First-principles data

1. diamond-cubic Ge (Fd$\bar{3}$m, cubic), $\mathrm{Bi_{Ge}}$–$\mathrm{P_{Ge}}$, at the measured lattice, charge +1, spin 1/2, about Cs symmetry, nucleus: P with 3 Ge at 2.37 to 2.38 Å and 1 Bi at 2.76 Å, part of the defect and with the most spin: DD-PBE0 on HSE06 geometries (remark: this charge is never the stable one; the isotropic part lacks core polarization) isotropic component of the phosphorus-31 hyperfine tensor 393 MHz, anisotropic part of the ³¹P hyperfine tensor, (A∥ − a$_{iso}$)/2 61.1 MHz
2. the reaction Ru(chd)(CO)* → Ru(chd)* + CO* on Ru/Si-terminated CsCl-type RuSi(110) precovered with 14.4 Si per nm², 0.97 nm² cell, chd: 1,3-cyclohexadiene: rev-vdW-DF2 (remark: this method missed its lab check on clean surfaces' barriers; the saddle has no imaginary mode on a rigid slab) difference in gas-referenced transition-state energy between the covered and clean surfaces (covered − clean) 0.47 eV
3. hydroxylated (101) face of α-cristobalite SiO$_{2}$ with 4.9 OH nm⁻² present as single silanols, band of the bend of OH bonded to Si (mixed with the Si-O stretch of OH bonded to Si; motion of the slab's own bonds; the lower in wavenumber of 2 such; one mode per cell) at the reacting site before the step Hf-O-H* + ZnEt2 → Hf-O-ZnEt* + C2H6 (earlier: HfCl4 binds at O-H and loses Cl as HCl, then H2O replaces the grafted group's Cl with OH, releasing HCl (three times)), A$_{cell}$ = 1.6 nm²: r2SCAN+rVV10 (remark: such values missed their lab check in r2SCAN+rVV10) harmonic vibrational frequency 896 1/cm
4. In on Al's site near the interface of amorphous Al2O3 on amorphous InGaZn4O7, 0.9 Å into the amorphous Al2O3 from interface 2, at a site bonded to 5 O: HSE06 hybrid DFT (remark: one site in one model) spin-only total magnetic moment of the supercell, charge state 0 0.00 μB, nearest-neighbor distance of the In atom, to O, charge state 0 2.012 Å, IAO partial charge on In (charge state 0) 1.24 e
5. an adlayer of MoO2 on Mo(111), 1.2 nm² cell: optB88-vdW//rev-vdW-DF2 (remark: not checked against measurements) E$_{ads}$ per adsorbate at 8.3 nm⁻² (average, negative = bound) -6.19 eV, E$_{ads}$ per adsorbate at 10.0 nm⁻² (average, negative = bound) -5.98 eV, E$_{ads}$ per adsorbate at 10.8 nm⁻² (average, negative = bound) -5.84 eV, E$_{ads}$ per adsorbate at 11.6 nm⁻² (average, negative = bound) -5.62 eV
6. OH⁻-induced rupture of the Si–Si bond in the model silicon cluster SiH$_{3}$-SiH$_{3}$ in water, with 2 extra explicit water molecules and 1 M etchant, via an associative route: ωB97M-V/SMD//B3LYP-D4 (remark: this method missed its lab check) ΔE$_{el}$(separated reactants → reactant complex) -14.7 kJ mol⁻¹, electronic energy of the Si–O bond-forming first transition state with respect to the separated reactants -14.4 kJ mol⁻¹, first-intermediate (adduct) electronic energy relative to the free reactants -30.3 kJ mol⁻¹, electronic energy of transition state 2, where the silicon–silicon bond breaks, relative to infinitely separated reactants -15.8 kJ mol⁻¹, electronic energy of the second intermediate (bond cleaved, new group on the central atom) relative to the separated reactants -35.6 kJ mol⁻¹, relative electronic energy of TS3 (H transfer, separated reactants set to zero) -22.4 kJ mol⁻¹
7. amorphous indium-zinc oxide (1:1 In:Zn), O atom (bonded to 3 In and 1 Zn; to 2 In and 1 Zn without the defect; 3.82 Å from the defect) at an O vacancy (charge 0; the missing O was bonded to 1 In and 3 Zn; nearest metals In at 1.9 Å, Zn at 2.0 Å, Zn at 2.3 Å, Zn at 2.4 Å and In at 2.9 Å): LAK on r2SCAN geometries (remark: such values missed their lab check; a learned potential made the glass; it may ionize in a larger cell) nuclear quadrupole coupling constant C_Q of ¹⁷O 2.76 MHz
8. V_N near the Si$_{3}$N$_{4}$/Al$_{0.25}$Ga$_{0.75}$N interface on the polar faces of Al$_{0.25}$Ga$_{0.75}$N, d = 3.9 Å from interface 1 on the Al$_{0.25}$Ga$_{0.75}$N side, metal-polar Al$_{0.25}$Ga$_{0.75}$N (0001) contacting Si$_{3}$N$_{4}$, 4×Ga coordination: HSE06 hybrid DFT (remark: one site in one model; shallow levels aren't counted) stable charge state q at E$_{F}$ = E$_{V}$ (Al$_{0.25}$Ga$_{0.75}$N) 3 e, charge state with the lowest formation energy for E$_{F}$ at the CBM of Al$_{0.25}$Ga$_{0.75}$N -1 e
9. RuCp2 adsorbed on bare Ir(111), coverage 0.98 per nm², intact: rev-vdW-DF2 (remark: the same calculation in r2SCAN+rVV10 missed its lab check; partly dissociated, with a bond stretched by over 18%; at best metastable, as a reacted form is lower in r2SCAN+rVV10) adsorbate binding energy E$_{b}$ (more negative = stronger binding) -2.08 eV
10. amorphous SiBCN with 8% H (modelled as Si28B24N54C8H10), one Xe atom, at one cell's lowest site, centred 2.68 Å from the nearest atom of the undisturbed glass, closest contact Xe to H 2.74 Å, at rest: r2SCAN+rVV10 (remark: the glass is a bond-switching model; bonds of the glass change; counted from a lower form of the glass) Bader effective charge of xenon 0.04 e, max. atomic displ. (host atoms) 2.33 Å, deformation energy of the glass 0.11 eV
11. Hf(CH$_{3}$)$_{2}$* dissociation to Hf(CH$_{2}$)(CH$_{3}$)* + H* over Si-terminated HfSi(210) (lattice constants b < c < a): rev-vdW-DF2 (remark: this method puts whole depositions too far uphill) reaction energy E$_{rxn}$, non-interacting separate adsorbates 0.41 eV
12. W_Ga near the a-Al$_{2}$O$_{3}$/a-InGaZnO$_{4}$ interface, 0.6 Å into the amorphous InGaZnO4 from interface 2, at a site bonded to 5 O, Fermi level at the VBM of amorphous InGaZnO4, against bcc W and α-Ga: HSE06 hybrid DFT (remark: one site in one model; a hybrid's energy for a metal is a doubtful reference; not checked against measurements) formation energy of the +1 charge state -1.78 eV
13. B4 ZnO, $\mathrm{Ag_{Zn}}$, defect charge -1, conc. 1E20 cm-3, w/o free-carrier scattering, directional avg.: HSE06 (partly with r2SCAN force constants) + T-matrix and Boltzmann transport (remark: the same calculation in r2SCAN missed its lab check on dopants that give free carriers; the defect's scattering is probably a little low) relative lowering of the 300 K lattice thermal conductivity 44 %, additional thermal resistivity at 300 K 14 m K/kW
14. an extra Ag atom in organosilicate glass (SiCOH) with two methyl groups to three Si, charge +2, Fermi level at mid-gap, mean over cells' lowest sites: r2SCAN+rVV10 on r2SCAN geometries (remark: not checked against measurements; the glass is a bond-switching model) solution energy referenced to bulk Ag 6.00 eV, solution energy relative to a free Ag atom 2.83 eV
15. HfZrO$_{4}$ (Pc, monoclinic), $\mathrm{Au_{Hf}}$, spin-polarized, total moment 1 μB at charge state -2 and 0 μB at charge state -3: HSE06 + one-dimensional multiphonon theory (remark: it has rearranged away from the named sites; one vibration describes it poorly; depends on where the coupling is taken; such values missed their lab check badly, and real capture can be far faster) electron trapping cross-section at 300 K, direct multiphonon mechanism, trap charge -2 before capture 2.1e-21 cm², electron trapping cross-section at 150 K, direct multiphonon mechanism, trap charge -2 before capture 9.9e-23 cm², electron trapping cross-section at 450 K, direct multiphonon mechanism, trap charge -2 before capture 1.5e-20 cm², C$_{n}$ (300 K, direct multiphonon capture, defect charge q = -2 before capture) 1.9e-14 cm³/s, activation energy of the electron capture cross-section near 300 K, charge state -2 0.12 eV
16. Au interstitial in a-HfO$_{2}$, total charge +3, E$_{F}$ halfway between the band edges, sample mean over cells with the metal at each cell's lowest-energy site: DD-PBE0 on r2SCAN geometries (remark: not checked against measurements; a learned potential made the glass; the glass settled further in some cells) solution energy relative to a free Au atom 2.12 eV
17. Hf-substituted perovskite SrZrO$_{3}$ (4 Hf on Zr sites per 8 formula units), one quasi-random atomic arrangement, lattice vectors frozen at their stress-free values, symmetry P$\bar{1}$, pseudo-cubic axes a, b, c from shortest to longest, one domain at 0 K: DFT-LDA (remark: the same calculation in r2SCAN+rVV10 missed its lab check) average static dielectric constant 30.2, static relative permittivity along the a axis 32.0, total (electronic + ionic) dielectric constant along b 29.3, static permittivity parallel to the c axis 29.5
18. gas-phase dissociative ionization e⁻ + Si(OMe)3(dmp) → Si(OMe)2(dmp)⁺ + OCH3 + 2 e⁻, dmp: 3-dimethylaminopropyl: r2SCAN-D4//ωB97X-D3(BJ) (remark: not checked against measurements) 0 K thermochemical threshold energy 8.53 eV
19. m-ZrO$_{2}$, V_Zr, net charge -4 e: HSE06 hybrid DFT (remark: a lower structure may have been missed; this charge state may not be the stable one) separation between the vacancy site and its nearest O neighbour 2.16 Å, separation between the vacant lattice site and the 2nd closest neighboring oxygen atom 2.20 Å, O–vacancy separation for the 3rd to 4th closest O atoms 2.36 Å, distance from the vacancy to the 5th to 6th nearest O atoms 2.44 Å
20. AgBiP$_{2}$S$_{6}$ monolayer isostructural with monolayer CuInP$_{2}$S$_{6}$, without the polar distortion, lattice held at that of the polar form: DFT (PBEsol) (remark: not checked against measurements) ΔE relative to the polar state 9.3 meV per 10-atom cell
21. wurtzite GaN (P63mc), interstitial Ag, charge +2, spin 1/2, about Cs symmetry, nucleus: Ga with 4 N at 1.88 to 2.03 Å and 1 Ag at 2.53 Å, 4.24 Å from the atom with the most spin, mean of 2 alike: HSE06 hybrid DFT (remark: the isotropic part lacks core polarization) A$_{iso}$(⁶⁹Ga) -9.23 MHz, ⁶⁹Ga anisotropic hyperfine parameter b (A∥ = a + 2b) 0.64 MHz
22. ZrSiO4 (I41/amd), F on O's site next to a vacancy of Si, in its lowest form at each charge: r2SCAN meta-GGA (remark: not checked against measurements) Ω$_{rel}$ for q = -3 with E$_{F}$ at the valence-band maximum 9.6 Å3, relaxation volume for q = -3, E$_{F}$ at the CBM -3.7 Å3, gradient of formation energy against tensile biaxial strain, (001) plane, charge -3, p-type limit (E$_{F}$ at VBM) -103 meV/%, strain sensitivity of the defect formation energy under [100] uniaxial tensile stress, signed minimum over orientations (q = -3, Fermi level at VBM) -62 meV/%, max. dE_f/dε over orientations (uniaxial stress ∥ [100], tensile ε > 0, q = -3, E$_{F}$ = E$_{VBM}$) -37 meV/%
23. one N$_{2}$ molecule on free-standing monolayer h-BN with a 13-atom hole (the three rings about one B) whose 9 rim atoms each carry one H: HSE06-D3(BJ) on r2SCAN+rVV10 geometries (remark: r2SCAN+rVV10 missed its lab check on the few such cases measured) E$_{ads}$ (physisorption, negative = bound) -0.132 eV
24. alpha-Al$_{2}$O$_{3}$, $\mathrm{C_{Al}}$–$\mathrm{C_{O}}$, charge 0, spin 1/2, about C1 symmetry, nucleus: Al with 5 O at 1.83 to 1.98 Å and 1 C at 2.23 Å, 2.23 Å from the atom with the most spin: PBEsol on HSE06 geometries (remark: the isotropic part lacks core polarization) ²⁷Al isotropic hyperfine coupling constant 21.1 MHz, ²⁷Al dipolar hyperfine coupling b (A$_{∥}$ = a$_{iso}$ + 2b) 4.37 MHz